Computed values

Sn3Si4Ge7 (Cm, no. 8); revTPSS (remark: doubtful: it includes the strain energy of another functional's geometry); formation energy from the elements 0.06 eV/atom
Na14Ni2O9 (P-3); PBE+U; formation energy from the elements -1.42 eV/atom
Ag2PbPBr (Cmmm, no. 65); SCAN; formation energy from the elements 0.05 eV/atom
Li4Rh2ZnPb (R3m, no. 160); GGA-PBEsol; formation energy from the elements -0.27 eV/atom
sodium peroxide (NaO) (P6_3/mmc, no. 194); MACE-MPA-0 (machine-learned potential); formation energy from the elements -0.79 eV/atom [measured: Na2O2 (P-62m): formation enthalpy = -510.9 kJ/mol (298 K)]
Mo9PtNiCu (P4mm, no. 99); r²SCAN (remark: doubtful: it includes the strain energy of another functional's geometry); formation energy from the elements 0.10 eV/atom
Zn3S2Te (P3m1, no. 156); PET-OMat-S (machine-learned potential); formation energy from the elements -0.64 eV/atom
Ca3Hf3Al2C2 (P-4m2); r²SCAN (remark: doubtful: it includes the strain energy of another functional's geometry); formation energy from the elements -0.21 eV/atom
HfTiVN3 (P-3m1, no. 164), P-3m1-type order, 0% pairs of dissimilar atoms; PET-MAD-S 1.6 (machine-learned potential); formation energy from the elements -1.69 eV/atom
NiTe (R-3m); DFT-LDA (remark: doubtful: it includes the strain energy of another functional's geometry); formation energy from the elements -0.11 eV/atom [measured: NiTe (NiAs type, P63/mmc): formation enthalpy = -37.6 kJ/mol (298 K)]
Cr11Mn4Ge5 (R-3m, no. 166); GGA-PBE; formation energy from the elements 0.09 eV/atom
WTaS2Se2, two-dimensional crystal; GGA-PBEsol (remark: doubtful: it includes the strain energy of another functional's geometry); formation energy from the elements -0.80 eV/atom
Zn4S3O (Cm); GGA-PBEsol; formation energy from the elements -0.90 eV/atom
copper gallium oxide (CuGaO2) (P3m1, no. 156); PW91 (remark: doubtful: it includes the strain energy of another functional's geometry); formation energy from the elements -1.02 eV/atom
SnGe4Se5 (R3m, no. 160); GGA-PBEsol; formation energy from the elements -0.28 eV/atom
SrGe6N8 (Imm2, no. 44); PET-MAD-S 1.6 (machine-learned potential); formation energy from the elements -0.36 eV/atom